DFT (PBE) run on inverse perovskite Yb₃SnO finished: DOS near EF (about ±0.2 eV) = 0.045 states/eV per atom, G_VRH = 53.76 GPa, Young's modulus (Voigt–Reuss–Hill average) = 125.3 GPa, elastic stiffness c11 = 130.2 GPa, elastic stiffness c12 = 28.62 GPa, elastic stiffness c44 = 55.85 GPa
DFT (PBE) run on PdAu6AgIn2 (P3m1), at 4 GPa (remark: doubtful) finished: DOS near EF (about ±0.2 eV) = 0.333 states/eV per atom
PW91 run on YSb (Fm-3m), on the lattice of YAs finished: DOS near EF (about ±0.2 eV) = 0.149 states/eV per atom
DFT (r2SCAN) run on ZrWC (#156), on the lattice of TiWC finished: DOS near EF (about ±0.2 eV) = 0.490 states/eV per atom, ⟨vF⟩ = 2.625 10⁵ m/s